Task: estimate the r²SCAN result for hexagonal InAg2Au3(11-20) surface (P-6m2, #187) (7.4 Å thick film).
Answer: work function 4.5 eV

Task: estimate the r2SCAN+rVV10 result for the (0001) surface of VCo3 (R-3m) (8.0 Å film) (remark: doubtful).
Answer: work function 5.0 eV

Task: estimate the vdW-DF2 result for the (100) surface of SrPtAuAl5 (Imm2) (10.3 Å film).
Answer: work function 3.9 eV

Q: What does r2SCAN+D3(BJ) give for titanium-site vanadium in a sheet of TiHf2Se6 (1 of 4 replaced)?
A: The work function is 5.7 eV.

Task: estimate the HSE result for the (100) surface of BaPtGa (P4/nmm) (4.6 Å film).
Answer: work function 2.0 eV

Task: estimate the rVV10 result for a sheet of GeC (P2/m) (2 layers).
Answer: work function 4.4 eV

Task: estimate the LDA result for the (110) surface of TiNb2Mo (F-43m) (6.8 Å film).
Answer: work function 4.4 eV

Q: What does GGA-PBEsol give for tetragonal La5As4S(110) surface (I4/mmm, #139) (6.1 Å thick film)?
A: The work function is 2.9 eV.

Task: estimate the optPBE-vdW result for tetragonal Al5Ni3Pt2(110) surface (P4/mmm, #123) (4.2 Å thick film).
Answer: work function 5.0 eV

Q: What does r2SCAN+SOC give for the (001) surface of Ir5Rh4 (I4/mmm) (7.6 Å film)?
A: The work function is 5.4 eV.

Task: estimate the r2SCAN+D3(BJ)+SOC result for the (110) surface of Ti8Ir2Ga (C2/m) (8.2 Å film).
Answer: work function 3.4 eV

Task: estimate the rMS-RPBEl result for cubic AuPdYMg(110) surface (F-43m, #216) (7.2 Å thick film).
Answer: work function 3.3 eV

Q: What does HSE give for the (10-10) surface of Mn2Rh3Sb (P-3m1) (11.3 Å film)?
A: The work function is 4.2 eV.

Task: estimate the r²SCAN result for tetragonal Zn4Rh5Mg(110) surface (P4/mmm, #123) (4.2 Å thick film).
Answer: work function 4.6 eV

Task: estimate the HSE result for trigonal Ni2H(10-10) surface (P-3m1, #164) (10.9 Å thick film) (remark: doubtful).
Answer: work function 3.4 eV

Task: estimate the r2SCAN+D3(BJ) result for rhombohedral AlCu2Ca(11-20) surface (R-3m, #166) (12.6 Å thick film).
Answer: work function 4.1 eV